DFT results

tantalum iron boride TaFe$_{2}$B (space group Cmcm) / MACE-MPA-0 (machine-learned potential) / Voigt–Reuss–Hill shear modulus: 135.4 GPa / Young's modulus E in the Hill approximation: 344.4 GPa / highest zone-center phonon frequency of the computed cell: 536.7 cm-1 / Poisson's ratio (Hill): 0.272 / longitudinal wave speed c$_{L}$ in a polycrystal: 6.178 km s⁻¹ / v$_{t}$ (polycrystal): 3.457 km s⁻¹
CdGa2GeAs4 (space group I-42m) / PBEsol / Voigt–Reuss–Hill shear modulus: 34.68 GPa / Young's modulus E in the Hill approximation: 88.44 GPa / elastic stiffness constant C$_{11}$: 98.34 GPa / elastic stiffness constant C$_{12}$: 49.51 GPa / elastic stiffness constant C$_{13}$: 49.96 GPa / elastic stiffness constant C$_{33}$: 94.02 GPa